DFT results

With r2SCAN+rVV10, we obtain for a free-standing SnO₂(101) thin film (rutile, P42/mnm, 6 cation layers) (O → 2 Cl substitution, 1 per 27 Å² on each side) (remark: the same calculation in HSE06 missed its lab check; the k-mesh can miss a band edge) an ionisation energy from the bulk band edge (mean of both faces) of 8.46 eV.